DFT results

With MACE-MPA-0 (machine-learned potential), we obtain for SnZn4Se5 in I-4 a shear modulus (Hill average) of 7.26 GPa, a Young's modulus (Hill average) of 20.69 GPa, an elastic constant C11 of 53.58 GPa, an elastic constant C12 of 43.75 GPa, an elastic constant C13 of 40.35 GPa and an elastic constant C33 of 61.04 GPa.